First-principles data

[one-shot HSE06 on r2SCAN+rVV10 orbitals and geometries] freestanding Hf0.5Zr0.5O2 membrane with (111) faces and 5 cation layers, derived from the polar oIII polymorph (Pca2_1), polar axis c, Hf and Zr in alternate planes, with 4 × (O added as a peroxide) on each face per 45 Å² cell (remark: not checked against measurements): bulk energy of the parent phase with respect to monoclinic P21/c bulk = 66.1 meV per cation, Δ(E_vac − E_VBM) relative to the bare film (bulk VBM, mean of the two faces) = 0.71 eV